Relaxed structures from a DFT study of SiHCl3 adsorbed on Si-terminated C54-TiSi2(111) precovered with 5.9 I per nm²

They can include metastable forms and reference structures, such as a clean host or a free molecule. Learned potentials proposed many of the starting structures, and made any amorphous part.

A slab (Cl3HI8Si49Ti24), relaxed in rev-vdW-DF2 with the first 30 atoms held:
85
Lattice="11.8869 0 0 -3.2621 11.4608 0 0 0 25" pbc="T T F"
Si 0.07 2.651 6
Si 6.014 2.651 6
Si 2.945 6.471 6
Si 8.889 6.471 6
Si -0.123 10.292 6
Si 5.82 10.292 6
Si 3.042 1.896 6.934
Si 8.986 1.896 6.934
Si -0.026 5.716 6.934
Si 5.917 5.716 6.934
Si 2.849 9.536 6.934
Si 8.792 9.536 6.934
Ti 5.072 0.384 7.256
Ti 11.016 0.384 7.256
Ti 2.004 4.204 7.256
Ti 7.947 4.204 7.256
Ti -1.065 8.024 7.256
Ti 4.879 8.024 7.256
Ti -0.968 3.448 8.19
Ti 4.975 3.448 8.19
Ti 1.907 7.269 8.19
Ti 7.85 7.269 8.19
Ti -1.162 11.089 8.19
Ti 4.782 11.089 8.19
Si 1.062 1.936 8.512
Si 7.005 1.936 8.512
Si 3.937 5.757 8.512
Si 9.88 5.757 8.512
Si 0.868 9.577 8.512
Si 6.812 9.577 8.512
Si 3.967 1.207 9.44
Si 9.909 1.215 9.445
Si 0.911 5.032 9.442
Si 6.851 5.05 9.432
Si -2.175 8.861 9.427
Si 3.782 8.857 9.436
Si 2.919 3.449 9.73
Si 8.826 3.483 9.721
Si -0.193 7.295 9.709
Si 5.796 7.283 9.723
Si 2.688 11.106 9.708
Si 8.676 11.103 9.726
Si -0.017 2.708 10.501
Si 5.882 2.677 10.499
Si 2.866 6.539 10.498
Si 5.722 10.371 10.506
Si 8.814 6.493 10.64
Si -0.215 10.289 10.633
Ti 1.983 1.133 11.114
Ti 7.936 1.18 11.1
Ti -1.038 4.977 11.088
Ti 4.856 4.957 11.099
Ti 1.844 8.8 11.098
Ti 7.716 8.786 11.097
Ti 4.944 0.341 11.976
Ti 10.924 0.42 11.961
Ti 1.938 4.225 11.976
Ti 7.9 4.26 12.005
Ti -1.167 8.022 11.977
Ti 4.789 8.056 11.966
Si 6.744 6.488 12.148
Si 3.854 2.662 12.209
Si 9.851 2.702 12.216
Si 0.838 6.513 12.207
Si -2.29 10.291 12.156
Si 3.719 10.353 12.223
Si 6.152 2.596 12.838
Si 3.195 6.259 12.841
Si 0.325 2.447 12.85
Si 6.067 10.074 12.855
Si 8.77 6.924 13.246
Si -0.247 10.655 13.238
I 9.108 3.807 14.603
I 0.128 7.571 14.582
I 2.932 11.398 14.682
I 4.38 7.406 14.845
I 7.158 11.321 14.836
I 1.444 3.653 14.877
I 8.218 7.434 15.694
I -0.857 11.169 15.683
Cl 5.302 3.809 15.979
H 4.666 1.395 17.461
Si 5.466 2.621 17.646
Cl 7.433 2.139 17.936
Cl 4.774 3.672 19.257

A slab (Cl3HI8Si49Ti24), relaxed in rev-vdW-DF2 with the first 30 atoms held:
85
Lattice="11.8869 0 0 -3.2621 11.4608 0 0 0 25" pbc="T T F"
Si 0.07 2.651 6
Si 6.014 2.651 6
Si 2.945 6.471 6
Si 8.889 6.471 6
Si -0.123 10.292 6
Si 5.82 10.292 6
Si 3.042 1.896 6.934
Si 8.986 1.896 6.934
Si -0.026 5.716 6.934
Si 5.917 5.716 6.934
Si 2.849 9.536 6.934
Si 8.792 9.536 6.934
Ti 5.072 0.384 7.256
Ti 11.016 0.384 7.256
Ti 2.004 4.204 7.256
Ti 7.947 4.204 7.256
Ti -1.065 8.024 7.256
Ti 4.879 8.024 7.256
Ti -0.968 3.448 8.19
Ti 4.975 3.448 8.19
Ti 1.907 7.269 8.19
Ti 7.85 7.269 8.19
Ti -1.162 11.089 8.19
Ti 4.782 11.089 8.19
Si 1.062 1.936 8.512
Si 7.005 1.936 8.512
Si 3.937 5.757 8.512
Si 9.88 5.757 8.512
Si 0.868 9.577 8.512
Si 6.812 9.577 8.512
Si 3.968 1.206 9.44
Si 9.907 1.215 9.445
Si 0.912 5.032 9.442
Si 6.851 5.048 9.432
Si -2.174 8.861 9.426
Si 3.784 8.856 9.436
Si 2.919 3.448 9.729
Si 8.826 3.482 9.721
Si -0.192 7.296 9.706
Si 5.796 7.281 9.721
Si 2.688 11.104 9.71
Si 8.675 11.102 9.725
Si -0.019 2.709 10.5
Si 5.883 2.673 10.503
Si 2.866 6.539 10.497
Si 5.722 10.371 10.507
Si 8.813 6.492 10.638
Si -0.213 10.29 10.637
Ti 1.981 1.134 11.11
Ti 7.936 1.179 11.104
Ti -1.041 4.978 11.087
Ti 4.856 4.956 11.097
Ti 1.847 8.8 11.096
Ti 7.717 8.784 11.095
Ti 4.942 0.34 11.973
Ti 10.921 0.418 11.96
Ti 1.934 4.227 11.97
Ti 7.901 4.261 12.006
Ti -1.163 8.024 11.972
Ti 4.791 8.049 11.964
Si 6.749 6.489 12.148
Si 3.844 2.659 12.211
Si 9.852 2.703 12.218
Si 0.84 6.513 12.198
Si -2.29 10.29 12.155
Si 3.716 10.347 12.236
Si 0.327 2.441 12.845
Si 6.14 2.606 12.842
Si 3.196 6.254 12.84
Si 6.072 10.064 12.854
Si 8.78 6.928 13.24
Si -0.257 10.679 13.245
I 9.108 3.803 14.61
I 0.158 7.602 14.568
I 2.932 11.345 14.671
I 4.42 7.344 14.848
I 7.153 11.327 14.831
I 1.417 3.678 14.864
I 8.261 7.487 15.683
I -0.856 11.197 15.689
H 4.494 2.489 15.865
Cl 6.163 4.477 17.138
Si 4.866 2.898 17.235
Cl 5.76 1.343 18.22
Cl 3.191 3.466 18.268

A slab (Cl3HI8Si49Ti24), relaxed in rev-vdW-DF2 with the first 30 atoms held:
85
Lattice="11.8869 0 0 -3.2621 11.4608 0 0 0 25" pbc="T T F"
Si 0.07 2.651 6
Si 6.014 2.651 6
Si 2.945 6.471 6
Si 8.889 6.471 6
Si -0.123 10.292 6
Si 5.82 10.292 6
Si 3.042 1.896 6.934
Si 8.986 1.896 6.934
Si -0.026 5.716 6.934
Si 5.917 5.716 6.934
Si 2.849 9.536 6.934
Si 8.792 9.536 6.934
Ti 5.072 0.384 7.256
Ti 11.016 0.384 7.256
Ti 2.004 4.204 7.256
Ti 7.947 4.204 7.256
Ti -1.065 8.024 7.256
Ti 4.879 8.024 7.256
Ti -0.968 3.448 8.19
Ti 4.975 3.448 8.19
Ti 1.907 7.269 8.19
Ti 7.85 7.269 8.19
Ti -1.162 11.089 8.19
Ti 4.782 11.089 8.19
Si 1.062 1.936 8.512
Si 7.005 1.936 8.512
Si 3.937 5.757 8.512
Si 9.88 5.757 8.512
Si 0.868 9.577 8.512
Si 6.812 9.577 8.512
Si 3.98 1.228 9.438
Si 9.887 1.202 9.427
Si -2.159 8.86 9.417
Si 3.781 8.877 9.431
Si 0.917 5.037 9.455
Si 6.837 5.048 9.454
Si 2.919 3.473 9.717
Si 8.833 3.469 9.69
Si -0.167 7.282 9.728
Si 5.755 7.308 9.729
Si 2.718 11.118 9.735
Si 8.627 11.107 9.716
Si -0.029 2.707 10.494
Si 2.83 6.497 10.491
Si 8.812 6.515 10.509
Si -0.209 10.369 10.501
Si 5.899 2.685 10.597
Si 5.76 10.316 10.664
Ti 1.979 1.169 11.091
Ti 7.925 1.154 11.098
Ti -1.062 4.97 11.094
Ti 4.857 4.981 11.13
Ti 1.798 8.793 11.109
Ti 7.809 8.774 11.06
Ti 10.912 0.32 12.012
Ti 4.958 0.483 11.976
Ti 1.882 4.234 11.952
Ti 7.84 4.154 11.957
Ti -1.168 7.993 11.981
Ti 4.864 8.14 12.029
Si 3.852 2.729 12.146
Si 9.852 2.659 12.122
Si 3.64 10.353 12.144
Si 6.781 6.496 12.207
Si 0.761 6.49 12.336
Si -2.213 10.302 12.271
Si 3.113 6.46 12.821
Si 0.135 10.045 12.835
Si 0.253 2.453 12.854
Si 9.087 6.276 12.9
Si 5.968 2.921 13.19
Si 5.61 10.858 13.259
I 6.037 7.658 14.623
I 9.035 4.267 14.743
I 8.712 10.98 14.704
I -0.172 7.425 14.779
I 1.083 11.412 14.803
I 1.504 3.575 14.853
I 8.253 0.163 15.602
I 5.38 3.448 15.638
H 3.203 6.284 15.891
Si 3.08 6.753 17.288
Cl 2.767 8.771 17.313
Cl 1.499 5.803 18.18
Cl 4.79 6.323 18.325

A slab (Cl3HI8Si49Ti24), relaxed in rev-vdW-DF2 with the first 30 atoms held:
85
Lattice="11.8869 0 0 -3.2621 11.4608 0 0 0 25" pbc="T T F"
Si 0.07 2.651 6
Si 6.014 2.651 6
Si 2.945 6.471 6
Si 8.889 6.471 6
Si -0.123 10.292 6
Si 5.82 10.292 6
Si 3.042 1.896 6.934
Si 8.986 1.896 6.934
Si -0.026 5.716 6.934
Si 5.917 5.716 6.934
Si 2.849 9.536 6.934
Si 8.792 9.536 6.934
Ti 5.072 0.384 7.256
Ti 11.016 0.384 7.256
Ti 2.004 4.204 7.256
Ti 7.947 4.204 7.256
Ti -1.065 8.024 7.256
Ti 4.879 8.024 7.256
Ti -0.968 3.448 8.19
Ti 4.975 3.448 8.19
Ti 1.907 7.269 8.19
Ti 7.85 7.269 8.19
Ti -1.162 11.089 8.19
Ti 4.782 11.089 8.19
Si 1.062 1.936 8.512
Si 7.005 1.936 8.512
Si 3.937 5.757 8.512
Si 9.88 5.757 8.512
Si 0.868 9.577 8.512
Si 6.812 9.577 8.512
Si 3.962 1.221 9.427
Si 9.92 1.215 9.436
Si 0.895 5.035 9.444
Si 6.84 5.026 9.44
Si -2.161 8.869 9.432
Si 3.787 8.852 9.442
Si 2.925 3.463 9.726
Si 8.825 3.464 9.71
Si -0.186 7.303 9.72
Si 5.794 7.269 9.732
Si 2.682 11.116 9.708
Si 8.671 11.102 9.722
Si -0.03 2.729 10.505
Si 2.856 6.529 10.501
Si 8.755 6.492 10.497
Si 5.741 10.357 10.498
Si 5.924 2.649 10.639
Si -0.199 10.314 10.641
Ti 1.965 1.146 11.096
Ti 7.984 1.158 11.097
Ti -1.076 4.999 11.103
Ti 4.856 4.955 11.113
Ti 1.835 8.798 11.086
Ti 7.732 8.776 11.101
Ti 4.97 0.384 11.976
Ti 10.928 0.413 11.963
Ti 1.91 4.242 11.961
Ti 7.816 4.161 11.978
Ti 4.811 8.048 11.975
Ti -1.109 8.082 12.006
Si -2.265 10.309 12.149
Si 3.845 2.65 12.155
Si 9.852 2.71 12.237
Si 0.841 6.525 12.211
Si 6.722 6.481 12.213
Si 3.712 10.335 12.203
Si 9.021 6.425 12.832
Si 6.068 10.082 12.842
Si 0.315 2.436 12.852
Si 3.198 6.268 12.85
Si 5.874 3.041 13.248
Si -0.241 10.755 13.247
I 0.089 7.643 14.616
I 3.014 11.414 14.576
I 9.04 3.692 14.683
I 1.406 3.686 14.836
I 7.282 11.195 14.845
I 4.298 7.488 14.874
I 5.283 3.566 15.683
I -0.785 11.275 15.694
Cl 8.062 7.464 15.985
H -1.611 5.838 16.931
Si 9.181 6.647 17.5
Cl 7.971 5.465 18.646
Cl -1.929 8.162 18.63

A slab (Cl3HI8Si49Ti24), relaxed in rev-vdW-DF2 with the first 30 atoms held:
85
Lattice="11.8869 0 0 -3.2621 11.4608 0 0 0 25" pbc="T T F"
Si 0.07 2.651 6
Si 6.014 2.651 6
Si 2.945 6.471 6
Si 8.889 6.471 6
Si -0.123 10.292 6
Si 5.82 10.292 6
Si 3.042 1.896 6.934
Si 8.986 1.896 6.934
Si -0.026 5.716 6.934
Si 5.917 5.716 6.934
Si 2.849 9.536 6.934
Si 8.792 9.536 6.934
Ti 5.072 0.384 7.256
Ti 11.016 0.384 7.256
Ti 2.004 4.204 7.256
Ti 7.947 4.204 7.256
Ti -1.065 8.024 7.256
Ti 4.879 8.024 7.256
Ti -0.968 3.448 8.19
Ti 4.975 3.448 8.19
Ti 1.907 7.269 8.19
Ti 7.85 7.269 8.19
Ti -1.162 11.089 8.19
Ti 4.782 11.089 8.19
Si 1.062 1.936 8.512
Si 7.005 1.936 8.512
Si 3.937 5.757 8.512
Si 9.88 5.757 8.512
Si 0.868 9.577 8.512
Si 6.812 9.577 8.512
Si 3.973 1.217 9.438
Si 9.904 1.225 9.431
Si -2.171 8.86 9.432
Si 3.783 8.878 9.431
Si 0.896 5.026 9.455
Si 6.85 5.044 9.455
Si 2.884 3.465 9.711
Si 8.862 3.469 9.717
Si -0.172 7.28 9.721
Si 5.754 7.31 9.73
Si 2.725 11.112 9.722
Si 8.627 11.121 9.717
Si 5.91 2.728 10.509
Si 2.828 6.51 10.459
Si 8.791 6.502 10.48
Si -0.215 10.342 10.482
Si -0.019 2.654 10.636
Si 5.751 10.316 10.639
Ti 2.043 1.153 11.113
Ti 7.909 1.155 11.103
Ti -1.096 4.953 11.108
Ti 4.856 5.001 11.092
Ti 1.798 8.781 11.109
Ti 7.788 8.781 11.119
Ti 7.844 4.255 11.939
Ti 4.989 0.435 11.963
Ti 10.911 0.388 11.984
Ti 1.873 4.155 11.974
Ti -1.129 8.059 11.959
Ti 4.802 8.113 12
Si 3.664 10.333 12.143
Si 9.784 2.666 12.156
Si -2.245 10.334 12.241
Si 3.913 2.722 12.251
Si 0.727 6.445 12.331
Si 6.676 6.507 12.284
Si 3.056 6.432 12.777
Si 9.02 6.445 12.813
Si 0.089 10.145 12.823
Si 6.268 2.453 12.864
Si -0.062 3.016 13.248
Si 5.701 10.733 13.236
I -2.972 11.348 14.615
I 3.103 3.777 14.686
I -0.136 7.347 14.734
I 5.817 7.527 14.664
I 7.373 3.692 14.838
I 1.327 11.258 14.841
I -0.68 3.463 15.687
I 5.139 11.259 15.671
H 8.748 8.284 15.874
Si 8.873 8.123 17.335
Cl 9.068 6.134 17.786
Cl -1.368 9.147 17.998
Cl 7.207 8.86 18.262

A slab (Cl3HI8Si49Ti24), relaxed in rev-vdW-DF2 with the first 30 atoms held:
85
Lattice="11.8869 0 0 -3.2621 11.4608 0 0 0 25" pbc="T T F"
Si 0.07 2.651 6
Si 6.014 2.651 6
Si 2.945 6.471 6
Si 8.889 6.471 6
Si -0.123 10.292 6
Si 5.82 10.292 6
Si 3.042 1.896 6.934
Si 8.986 1.896 6.934
Si -0.026 5.716 6.934
Si 5.917 5.716 6.934
Si 2.849 9.536 6.934
Si 8.792 9.536 6.934
Ti 5.072 0.384 7.256
Ti 11.016 0.384 7.256
Ti 2.004 4.204 7.256
Ti 7.947 4.204 7.256
Ti -1.065 8.024 7.256
Ti 4.879 8.024 7.256
Ti -0.968 3.448 8.19
Ti 4.975 3.448 8.19
Ti 1.907 7.269 8.19
Ti 7.85 7.269 8.19
Ti -1.162 11.089 8.19
Ti 4.782 11.089 8.19
Si 1.062 1.936 8.512
Si 7.005 1.936 8.512
Si 3.937 5.757 8.512
Si 9.88 5.757 8.512
Si 0.868 9.577 8.512
Si 6.812 9.577 8.512
Si 3.983 1.183 9.444
Si 9.934 1.227 9.441
Si 0.885 5.026 9.442
Si 6.859 5.046 9.434
Si 3.785 8.846 9.428
Si -2.169 8.865 9.437
Si 2.889 3.44 9.699
Si 8.851 3.467 9.732
Si -0.179 7.302 9.722
Si 5.795 7.29 9.722
Si 2.724 11.088 9.687
Si 8.665 11.108 9.744
Si 2.847 6.535 10.487
Si 5.719 10.357 10.527
Si -0.023 2.673 10.608
Si 5.937 2.721 10.557
Si 8.791 6.491 10.594
Si -0.221 10.284 10.631
Ti 2.016 1.134 11.092
Ti 7.937 1.169 11.065
Ti -1.065 4.968 11.149
Ti 4.859 4.994 11.057
Ti 1.852 8.801 11.111
Ti 7.748 8.792 11.13
Ti 4.95 0.324 11.862
Ti 10.936 0.477 11.997
Ti 1.929 4.142 11.972
Ti 7.792 4.256 11.986
Ti -1.148 8.039 11.985
Ti 4.777 8.049 11.992
Si 9.775 2.728 12.143
Si 6.746 6.533 12.141
Si 3.954 2.647 12.228
Si 0.854 6.488 12.223
Si -2.24 10.349 12.185
Si 3.739 10.371 12.191
Si 3.185 6.229 12.826
Si 6.312 2.221 12.892
Si 6.068 10.082 12.879
Si -0.019 2.965 13.189
Si 8.904 6.65 13.155
Si -0.155 10.677 13.246
I 0.192 7.604 14.568
I 3.074 3.527 14.659
I 7.252 3.698 14.787
I 7.188 11.315 14.829
I 4.39 7.437 14.859
I -0.649 3.529 15.615
I 8.397 7.137 15.642
I -0.746 11.183 15.688
Cl 3.272 11.179 15.822
Si 6.579 0.53 17.703
Cl 5.233 2.063 17.829
Cl 8.456 1.253 18.074
H 2.976 10.949 18.691

A slab (I8Si48Ti24), relaxed in rev-vdW-DF2 with the first 30 atoms held:
80
Lattice="11.8869 0 0 -3.2621 11.4608 0 0 0 25" pbc="T T F"
Si 0.07 2.651 6
Si 6.014 2.651 6
Si 2.945 6.471 6
Si 8.889 6.471 6
Si -0.123 10.292 6
Si 5.82 10.292 6
Si 3.042 1.896 6.934
Si 8.986 1.896 6.934
Si -0.026 5.716 6.934
Si 5.917 5.716 6.934
Si 2.849 9.536 6.934
Si 8.792 9.536 6.934
Ti 5.072 0.384 7.256
Ti 11.016 0.384 7.256
Ti 2.004 4.204 7.256
Ti 7.947 4.204 7.256
Ti -1.065 8.024 7.256
Ti 4.879 8.024 7.256
Ti -0.968 3.448 8.19
Ti 4.975 3.448 8.19
Ti 1.907 7.269 8.19
Ti 7.85 7.269 8.19
Ti -1.162 11.089 8.19
Ti 4.782 11.089 8.19
Si 1.062 1.936 8.512
Si 7.005 1.936 8.512
Si 3.937 5.757 8.512
Si 9.88 5.757 8.512
Si 0.868 9.577 8.512
Si 6.812 9.577 8.512
Si 3.968 1.207 9.441
Si 9.906 1.214 9.445
Si 0.909 5.032 9.441
Si 6.851 5.05 9.431
Si -2.174 8.86 9.428
Si 3.782 8.857 9.437
Si 2.917 3.448 9.725
Si 8.827 3.483 9.724
Si -0.191 7.296 9.709
Si 5.795 7.283 9.722
Si 2.69 11.106 9.711
Si 8.674 11.103 9.726
Si -0.024 2.702 10.496
Si 5.887 2.679 10.505
Si 2.861 6.537 10.493
Si 5.718 10.368 10.506
Si 8.815 6.491 10.639
Si -0.214 10.29 10.634
Ti 1.98 1.133 11.112
Ti 7.937 1.179 11.104
Ti -1.038 4.974 11.094
Ti 4.854 4.959 11.095
Ti 1.847 8.8 11.104
Ti 7.717 8.785 11.097
Ti 4.941 0.338 11.973
Ti 10.927 0.424 11.961
Ti 1.942 4.23 11.968
Ti 7.896 4.258 12.01
Ti -1.165 8.022 11.976
Ti 4.793 8.056 11.966
Si 6.749 6.49 12.144
Si 3.854 2.661 12.2
Si 9.848 2.704 12.224
Si 0.838 6.512 12.206
Si -2.288 10.291 12.155
Si 3.717 10.353 12.24
Si 0.319 2.471 12.845
Si 6.145 2.592 12.849
Si 3.192 6.268 12.835
Si 6.068 10.08 12.853
Si 8.776 6.921 13.243
Si -0.249 10.658 13.242
I 9.085 3.801 14.625
I 0.139 7.566 14.58
I 2.931 11.42 14.686
I 7.176 11.32 14.83
I 1.493 3.651 14.872
I 4.42 7.346 14.852
I 8.242 7.456 15.69
I -0.845 11.161 15.681
